Computed values

Compound, Symmetry, Case, Theory, Remark, Formation energy [eV]
MoCrPt14, No. 123, "neutral platinum-site vacancy (site 3 of 5), 32 atoms per supercell, pure elements as reference", PBEsol, -, 1.86
Zr6AuAg, No. 139, "neutral gold-site vacancy, 32 atoms per supercell, pure elements as reference", SOGGA11, doubtful: it includes the strain energy of another functional's geometry, 2.05
portlandite (CaH2O2), -, "neutral oxygen self-interstitial, 45 atoms per supercell, pure elements as reference", SevenNet-l3i5+D3(BJ) (machine-learned potential), -, 1.03
Ti6Ru7Al16, No. 225, "neutral aluminum-on-titanium antisite defect, 29 atoms per supercell, pure elements as reference", MACE-MPA-0 (machine-learned potential), -, -0.20
Ba2Pt6AlP, No. 166, "neutral barium self-interstitial, 30 atoms per supercell, pure elements as reference", r2SCAN, -, 2.78
Mg2CuAs2O8, No. 2, "neutral helium interstitial, 26 atoms per supercell, pure elements as reference", HSE06, -, 0.72
MgZnGa4O8, No. 12, "neutral oxygen-site vacancy (next to 3 Ga and 1 Mg), 28 atoms per supercell, pure elements as reference", r2SCAN, -, 5.50
Ag2GaAl6, No. 12, "neutral gallium-on-aluminum antisite defect (next to 4 Ag, 7 Al and 1 Ga), 27 atoms per supercell, pure elements as reference", HSE06, doubtful: it includes the strain energy of another functional's geometry, 0.02
Ba3NiN2O, P4/mmm, "neutral Ba vacancy (6-fold site), 28-atom cell, from the pure elements", r2SCAN+rVV10, -, 4.33
KV3Sb5, P6/mmm, "neutral V vacancy, 27-atom cell, from the pure elements", mBEEF, doubtful: it includes the strain energy of another functional's geometry, 1.60
YRhZn, No. 157, "neutral zinc-on-yttrium antisite defect, 27 atoms per supercell, pure elements as reference", PBEsol, -, 1.89
YB, No. 166, "neutral yttrium-site vacancy, 28-atom simulation cell, B-rich chemical potentials", AM05, doubtful: it includes the strain energy of another functional's geometry, 2.12
TaNb3W3Mo, No. 160, "neutral niobium-on-tungsten antisite defect (next to 1 Mo, 4 Nb, 3 Ta and 6 W), 32 atoms per supercell, pure elements as reference", r2SCAN+SOC, -, 0.12
MgMnAu14, No. 123, "neutral gold-site vacancy (site 2 of 5), 32 atoms per supercell, pure elements as reference", BEEF-vdW, doubtful: it includes the strain energy of another functional's geometry, 0.09
LaYRu2Zn, No. 44, "neutral ruthenium-on-lanthanum antisite defect, 30 atoms per supercell, pure elements as reference", r2SCAN+SOC, doubtful: it includes the strain energy of another functional's geometry, 2.63
scheelite-type YVO4, I41/a, "neutral Y-on-V antisite, 24-atom cell, from the pure elements", PBEsol, -, 3.42